DFT (r2SCAN) gives a Ga atom (bonded to 4 O; 3.90 Å from the defect) at interstitial H (charge +1; as a hydroxyl; nearest metals Ga at 2.5 Å, Ga at 2.6 Å, Ga at 2.6 Å, Ga at 3.1 Å and Ga at 3.2 Å) in amorphous 1:4:1 indium-gallium-zinc oxide (remark: not checked against measurements; a learned potential made the glass; without the cell's charged background, about 0.2 eV higher per unit of positive charge; with the core hole its sign may differ) a ΔEB(Ga 1s, initial state) with respect to the pristine-film Ga average of 0.13 eV and a Ga 1s BE shift (initial state only, same atom, defective minus pristine) of 0.09 eV.
DFT (r2SCAN) gives a Ga atom (bonded to 5 O; 2.94 Å from the defect) at interstitial H (charge -1; as a hydroxyl; nearest metals Ga at 2.4 Å, Ga at 2.6 Å, Ga at 2.8 Å, Ga at 2.8 Å and Ga at 2.9 Å) in amorphous Ga2O3 (remark: not checked against measurements; a learned potential made the glass; metals trap two of the electrons; without the cell's charged background, about 0.2 eV higher per unit of positive charge; with the core hole its sign may differ) a ΔEB(Ga 1s, initial state) with respect to the pristine-film Ga average of 0.08 eV and a Ga 1s BE shift (initial state only, same atom, defective minus pristine) of -0.23 eV.